1. clean TiN(100), reaction RuO4 → RuO3* + O* at a full inhibitor layer of acetylacetone (enol) (bound by Hacac → C5H7O2* + ½ H2; 3.4 per nm²), simulation cell cross-section 1.78 nm²: rev-vdW-DF2//r2SCAN+rVV10 (remark: not checked against measurements; from a constrained structure, not a true saddle; the top may be a constrained point on the way into the layer) transition-state energy referenced to the reactants at infinite separation -0.27 eV, change in transition-state energy due to the inhibitor (inhibited − uninhibited, most favorable site on each) 5.34 eV
2. clean Mo(110), surface Mo atom (bonded to 10 Mo, and to Ga of the adsorbate; 0.1 Å above the adsorbate-free surface's top heavy atom; one of 3 alike) beside reacted GaCl3 (split into Ga (on Mo) and 3 × Cl (on Mo)), surface coverage 0.89 nm⁻²: r2SCAN on r2SCAN+rVV10 geometries (remark: other products may be lower) Bader atomic charge q(Mo) in the electronic ground state 0.04 e, Bader atomic charge q(Mo) in the core-hole final state, hole charge counted -0.40 e, max–min spread in initial-state Mo 3d5/2 chemical shifts among like atoms 0.26 eV
3. the aqueous equilibrium [Sn(H2O)5]²⁺ + NH3 ⇌ [Sn(NH3)(H2O)5]²⁺: LC-ωPBE-D3(BJ)/SMD//B3LYP-D4 with no outer waters (remark: the same calculation in ωB97M-V/SMD missed its lab check; the method's mean absolute error on like measurements is 8.8 log units) lg K for complex formation at 25 °C 5.6
4. two-atom system of uncharged B and Pd in free space, lowest-energy state found, with respect to the isolated atoms: scalar-relativistic Hartree-Fock (remark: not checked against measurements) V(r = 0.125 Å) 10507.1 eV, V(r = 0.15 Å) 7618.7 eV, V(r = 0.2 Å) 4506.6 eV, V(r = 0.25 Å) 2877.7 eV, V(r = 0.3 Å) 1893.4 eV, V(r = 0.35 Å) 1286.1 eV
5. W atom occupying an Ta site in amorphous TaN, site average: PBEsol on r2SCAN geometries (remark: not checked against measurements; a learned potential made the glass) substitutional defect formation energy (bulk W and bulk Ta reservoirs) 1.49 eV
6. ScAl7N8 [Cm], B on N's site, an ordered alloy, on the 2a site with 4 Al neighbours at a mean 1.94 Å: DD-RSH-CAM (remark: a further charge may be stable) highest thermodynamically stable charge state 4 e, lowest stable charge state -2 e
7. bare Si(001)-2×1 surface, reaction Si2H6(g) → Si2H5* + H* (dissociative adsorption) at neighbouring atoms of two dimers in one row (bare Ge and bare Ge), periodic surface cell, 2.36 nm²: r2SCAN+rVV10 change in activation energy on including ZPE, with the adsorbed state as the initial state -0.08 eV, ZPE correction to the transition state energy, referenced to the separated reactants -0.06 eV, zero-point vibrational contribution to ΔE_ads in the pre-reaction state 0.02 eV
8. Pt5ZnAs [P4/mmm], r2SCAN structure: PBEsol + Boltzmann transport with a constant relaxation time (remark: the same calculation in r2SCAN missed its lab check on Hall coefficients for a constant mean free path) weak-field ordinary Hall coefficient at 295 K with the magnetic field along the a axis 4.20 ×10⁻¹⁰ m³/C, low-field ordinary Hall coefficient RH at 295 K for B ∥ c 3.21 ×10⁻¹⁰ m³/C, 295 K ordinary Hall coeff. (low field, avg. over directions, − for electrons, + for holes) 3.87 ×10⁻¹⁰ m³/C
9. cyclo[CH(SiCl2)CHCHCHCH] adsorbate on Ni-terminated Ni2Si(100) in the δ phase (setting with b < a < c): rev-vdW-DF2 (remark: this method missed its lab check) E_f (vs. HCl(g), SiH4(g), CH4(g), H2(g)) 1.33 eV
10. Pca2₁ ZrO2 with Y on 6.25% and Ta on 6.25% of the cation sites, (001)-oriented film at -2% biaxial strain, single Zr28Y2Ta2O64 special quasirandom structure, lowest unconstrained polarization-switching path found for 32 formula units: r2SCAN (remark: not checked against measurements) polarization reversal barrier 31.1 meV per formula unit
11. clean W(110), surface W atom (bonded to 10 W, and to N of the adsorbate; level with the adsorbate-free surface's top heavy atom) beside reacted N2O (split into N2 (on W) and O (on W)), surface coverage 0.88 nm⁻²: RPBE ΔSCF on r2SCAN+rVV10 geometries (remark: its lab check passed, but had no case like this; other products may be lower) W 4f7/2 binding energy (referenced to the Fermi level, calibrated to one measured line) 31.44 eV, ΔEB(W 4f7/2) relative to the substrate line 0.05 eV
12. gas-phase dissociative electron attachment e⁻ + ZnMe(NMe2) → ZnMe + NMe2⁻: PBE0-D3(BJ)//ωB97X-D3(BJ) (remark: not checked against measurements) thermodynamic threshold energy at 0 K 2.40 eV
13. gaseous BCl2(NEtMe), name: dichloro(ethylmethylamino)borane: binary-encounter-Bethe (BEB) theory on Hartree-Fock orbitals with an ωB97M-V threshold (remark: not checked against measurements) total electron-impact ionization cross section at 10 eV 0.0734 Å², total electron-impact ionization cross section at 12 eV 0.359 Å², total electron-impact ionization cross section at 15 eV 1.70 Å², total electron-impact ionization cross section at 20 eV 5.51 Å², total electron-impact ionization cross section at 30 eV 11.3 Å², total electron-impact ionization cross section at 50 eV 16.3 Å²
14. CH3C(C)OH* → CH2C(C)OH* + H* on Cu(111): rev-vdW-DF2 (remark: not checked against measurements) reaction energy with each species adsorbed separately 1.07 eV
15. bare Ru(0001), HfCl4 adsorbed on a full inhibitor layer of 1-hexyne (bound by BuCCH → C6H9* + ½ H2; 6.3 per nm²), 1.57 nm² cell, gas at 10 Pa: transition-state theory on rev-vdW-DF2//r2SCAN+rVV10 (remark: not checked against measurements; with estimated vibrations) log₁₀ of the equilibrium fractional surface coverage of the undissociated molecule at 250 °C, reactions excluded -10.6
16. OH⁻-induced Si–N bond breaking in water at the SiH-NH vertex of a Si4(NH)6 cage that represents silicon nitride and carries H at its remaining vertices, explicit solvation by 3 further H2O, 1 mol dm⁻³ etchant, by an associative mechanism: ωB97M-V/SMD//B3LYP-D4 (remark: this method missed its lab check) electronic energy of the entrance-channel complex relative to the separated-reactant asymptote -39.4 kJ/mol, electronic energy ΔE of the first TS (formation of the silicon-oxygen bond) with the isolated reactants as zero -31.0 kJ/mol, electronic energy ΔE of the addition intermediate referenced to the free reactants -63.4 kJ/mol, relative electronic energy of transition state 2 (Si-N scission and H transfer, separated reactants as zero) -40.7 kJ/mol, Eel(product complex) − Eel(separated reactants) -167.7 kJ/mol
17. low quartz (SiO2), point defect Ir_{i}, spin magnetic moments of 0 and 1 μB in charge states -1 and -2, respectively, metastable in charge state -1: HISS (remark: such values missed their lab check) vertical emission energy for radiative electron capture at charge state -1 0.38 eV, vertical photoionisation energy for electron release from charge state -2 3.55 eV, Eem for hole capture at q = -2 (vertical, if radiative) 5.42 eV, optical ionization energy (vertical) for hole detrapping from charge -1 8.59 eV
18. dissociative electron attachment to gas-phase Sb(OH)3 forming OH⁻ and Sb(OH)2: PBE0-D3(BJ)//ωB97X-D3(BJ) (remark: not checked against measurements) thermodynamic threshold energy at 0 K 2.13 eV
19. formation of CHC* and H* from C2H2* on the Al/Ni-terminated NiAl(110) slab with I preadsorbed at an areal density of 3.2 nm⁻², cell cross-section 0.94 nm^2: optB88-vdW//rev-vdW-DF2 (remark: the same calculation in rev-vdW-DF2 missed its lab check on clean surfaces' barriers; the barrier may be too high, as the path starts above the reactants' lowest state) transition-state energy relative to the adsorbed reactant 1.55 eV, transition-state energy relative to the separately adsorbed products 0.96 eV, ΔETS relative to the clean surface (gas-phase reference for both) -0.03 eV
20. amorphous Si3N4 with 4.3 NH2 and 4.3 NH per nm², reaction NH2* + triazole → C2H2N3* + NH3 (triazole = 1,2,4-triazole), 1.16 nm² cell, gas at 10 Pa: transition-state theory on rev-vdW-DF2//r2SCAN+rVV10 (remark: this method missed its lab check on sticking probabilities; a lower path may exist; its edge-sharing tetrahedra may be unusually reactive; one patch of a glass that a learned potential made; the slab has a lower form) lg(r_net / s⁻¹) per site, competing pathways excluded, T = 150 °C -5.2, lg(r_net / s⁻¹) per site, competing pathways excluded, T = 250 °C -4.3, lg(r_net / s⁻¹) per site, competing pathways excluded, T = 350 °C -3.7, lg(r_net / s⁻¹) per site, competing pathways excluded, T = 450 °C -3.3
21. a-SiBCN containing 8 at.% H (Si28B24N54C8H10 cell), one H2O molecule, at the diffusion bottleneck of one supercell, ring containing 4 Si, 5 B and 9 N, centred 1.78 Å from the nearest atom of the undistorted network, closest approach O···H 1.86 Å: r2SCAN+rVV10 (remark: not checked against measurements; the glass is a bond-switching model; for the intact gas, which may also react with the glass; a lower path may be missing) overall permeation barrier along the optimal minimum-energy path (MEP) through the glass, referenced to the isolated gas species -0.19 eV, migration energy Em (deepest site to the peak of the lowest-barrier path across the glass) 0.73 eV, ZPVE contribution to the permeation energy barrier 0.09 eV
22. zinc-blende GaAs, point defect Hf_{Ga}, 1×10²⁰ cm⁻³ of defects in the +1 charge state, neglecting phonon-carrier scattering: PBEsol (partly with r2SCAN force constants) + T-matrix and Boltzmann transport (remark: the same calculation in r2SCAN missed its lab check on dopants that give free carriers; the defect's scattering is probably a little low; from a small supercell, whose images affect the defect strongly) lattice thermal conductivity at 300 K with defect scattering from force-constant changes only 21.3 W/(m·K)
23. coherently strained Ta on Pt(100), 1 monolayer: r2SCAN+rVV10 surface work function 5.07 eV, minimum first-layer–substrate Pt distance 2.76 angstrom, average Bader charge of the first-layer atoms 0.64 e, absolute Hirshfeld spin moment per atom of the top layer 0.00 μ_B, top-layer d-band centroid relative to the Fermi energy 0.71 eV
24. the aqueous cleavage of the Ge-Sn bond of GeH3-SnH3 (a cluster model of GeSn) by F⁻, 3 further explicit waters, etchant at 1 mol/L, direct path with no adduct: ωB97M-V/C-PCM//B3LYP-D4 (remark: this method missed its lab check; the change with temperature is unreliable) decadic logarithm of the Eyring–Polanyi rate per bond in s⁻¹ at 80 °C with etchant at 1 mol dm⁻³ -7.9
25. aqueous cleavage of the Si-O bond of SiF-O at a corner of the cage Si4O6, whose other corners bear H (a cluster model of SiO2) by HF2⁻, explicit solvation by 3 further H2O, 1 mol dm⁻³ etchant, by an associative mechanism: LC-ωPBE-D3(BJ)/SMD//B3LYP-D4 (remark: this method missed its lab check; the change with temperature is unreliable) decadic logarithm of the Eyring–Polanyi rate per bond in s⁻¹ at 80 °C with etchant at 1 mol dm⁻³ 5.6
26. EtCp adlayer on Ni/Si-terminated NiSi(111), cell cross-section 1.54 nm^2: RPBE//rev-vdW-DF2 (remark: not checked against measurements) average formation energy per adsorbate with respect to CH4 and H2 gases, 0.6 adsorbates/nm² 7.40 eV, average formation energy per adsorbate with respect to CH4 and H2 gases, 1.3 adsorbates/nm² 7.46 eV, average formation energy per adsorbate with respect to CH4 and H2 gases, 1.9 adsorbates/nm² 7.49 eV, average formation energy per adsorbate with respect to CH4 and H2 gases, 2.6 adsorbates/nm² 7.53 eV, average formation energy per adsorbate with respect to CH4 and H2 gases, 3.2 adsorbates/nm² 8.08 eV
27. polar orthorhombic (Pca21) ZrO2 with Ga on 6.25% of the cation sites and compensating vacancies on 1.56% of the O sites, (111) epitaxial film, -1% biaxial strain, alloy modeled by one Zr30Ga2O63 SQS: r2SCAN+rVV10 (remark: not checked against measurements; the polar phase is strongly distorted) calculated band gap Eg (counting any defect levels) 4.09 eV
28. rutile TiO2 with 1 Ti replaced by Zn and 1 oxygen vacancy in a supercell of 16 formula units, lowest-energy config. found, zero-stress cell, s.g. Cm, ideal-rutile axes a ≤ b, monodomain, const. strain, 0 K: r2SCAN+rVV10 with PBEsol's Born charges and ε∞ (remark: this method missed its lab check; the cell is polar, so this may be a frozen ferroelectric's response; undoped rutile TiO2 comes out much too soft) ΔD/(ε0 ΔE) along c between E = ±1 MV/cm 223, field-induced polarization at 1 MV/cm along c (stiffer field polarity) 14.61 μC/cm2, energy storage density at 1 MV/cm in the stiffer direction along the c axis 6.19 J/cm³, ΔPc at 1 MV/cm (E ∥ c, softer sense) 24.75 μC/cm2, volumetric energy density stored on charging to 1 MV/cm along c with the softer bias polarity 8.85 J/cm³
29. monolayer In2Se3 with the α-In2Se3-type structure, in a form with sixfold metals and the middle anion moved towards a lower metal, on its own relaxed lattice: PBEsol (remark: not checked against measurements) total energy referenced to the polar state -23.36 meV per 5-atom cell
30. free-standing (100) slab of polar orthorhombic (Pca21) HfO2 with 6 cation layers, 2 Y_Hf (top cation layer) + 1 V_O per 1×2 cell, cell area 51 Å², clean slab, polar axis ∥ [001]: one-shot HSE06 on r2SCAN+rVV10 orbitals and geometries (remark: not checked against measurements; the doped film is only metastable; the k-mesh can miss a band edge) ionization energy of the surface near the dopants 7.26 eV, E_vac − E_VBM at the far surface 8.45 eV, electron affinity χ on the dopant side 1.97 eV, EEA at the face opposite the dopant side 3.16 eV, calculated band gap Eg (counting any surface states) 5.29 eV
31. the aqueous conversion of [TiO(C2H6O7P2)(H2O)3] (distorted octahedral, singlet, ligand bound by 2 phosphoryl O, protonated at alcohol O and phosphoryl O ×2) to [Ti(C2H6O7P2)(OH)2(H2O)2] (octahedral, singlet, ligand bound by 2 phosphoryl O, protonated at alcohol O and phosphoryl O ×2), balanced by liquid water; ligand, in any protonation state: 1-hydroxyethane-1,1-diphosphonate: PBE0-D3(BJ)/SMD//B3LYP-D4 with no outer waters (remark: not checked against measurements) ΔG⦵ at 25 °C 7.7 kJ/mol
32. an O vacancy near the interface of Al2O3 on 4H-SiC(0001), 0.5 Å into the amorphous Al2O3 from interface 2, the C face, (000-1), of 4H-SiC against Al2O3, at a site bonded to 1 Al + 1 C: HSE06 (remark: one site in one model; a lower structure may be missing; this method missed its lab check) effective correlation energy U (negative for negative-U behavior), charge state +1 0.37 eV